Computed values

crystal	symmetry	system	functional	remark	result
trigonal GeSi2	P-3m1, #164	(0001) biaxial strain, ε∥ = +1%, ε⊥ = 0	MACE-MPA-0 (machine-learned potential)	-	E_strain 2.585 meV atom⁻¹; mean in-plane stress (negative in compression) 1.903 GPa
monoclinic PdPt3Si2	Cm, #8	-	optB86b-vdW	doubtful: it includes the strain energy of another functional's geometry	E_form -0.65 eV atom⁻¹
trigonal C4Cr2HfSi	P3m1, #156	-	PBEsol	-	calculated band gap 0.00 eV
triclinic B2BaSe5Sr	P1, #1	-	HSE06	-	calculated lowest direct bandgap 2.961 eV
monoclinic Br6ThZn	C2/m, #12	-	optB86b-vdW	doubtful: it includes the strain energy of another functional's geometry	E_form -1.62 eV atom⁻¹
AgAt	F-43m	-	r2SCAN	without LO-TO splitting	highest Γ-point phonon frequency 88 1/cm
hexagonal BMg3N3	-	P = 8 GPa	PBEsol	-	lowest zone-centre optic mode frequency (negative when imaginary) 31.90 1/cm
rhombohedral F6MnRh	R-3, #148	-	BLYP	not the ground state; doubtful: it includes the strain energy of another functional's geometry	E_form -2.13 eV atom⁻¹
Sn3ZnO4	Amm2	-3% biaxial strain in the (001) plane, other dimensions held	r2SCAN+D3(BJ)	without LO-TO splitting	highest Γ-point phonon frequency 583 1/cm
monoclinic MgPtSc	P21/m, #11	-	r2SCAN+SOC	-	mean density of states in a window of roughly ±0.4 eV centred on EF 0.537 states/eV per atom
RuPtO4	Cmmm	-	r2SCAN	-	volume per atom 10.7 Å^3/atom
cubic SbSnV6	Pm-3, #200	-	PBEsol	-	bulk resistivity at room temperature 83.6 uOhm cm
orthorhombic Ag4CaP2	Cmmm, #65	P = 10 GPa	r2SCAN	-	a-axis lattice constant 4.013 Å; b-axis lattice constant 14.67 Å; length of lattice vector c 3.986 Å; D_calc 7.552 g/cc; mean nearest-neighbour distance 2.499 Å; shortest bond length from Ag to its first coordination sphere 2.533 Å
Tl2HSI	P4mm	-	PET-OMat-S (machine-learned potential)	-	second-order elastic constant C44 2.14 GPa; Hill-averaged Poisson ratio 0.324; longitudinal wave velocity of the polycrystalline aggregate 1.578 km s⁻¹; S-wave velocity of the polycrystalline material 0.805 km s⁻¹; Debye temperature ΘD from the average sound velocity 84.69 K
monoclinic ordered TiPtS1.5Se2.5	Pm, #6	+2.25% uniaxial strain parallel to [001]	optB88-vdW	-	mean density of states in a window of roughly ±0.4 eV centred on EF 0.252 states/eV per atom; E_strain 0.540 meV atom⁻¹; σ (uniaxial, tension positive) 0.529 GPa
CuC2N3	Cmcm	+2% biaxial strain in the (001) plane, other dimensions held	HSE06+D3	-	calculated band gap 3.98 eV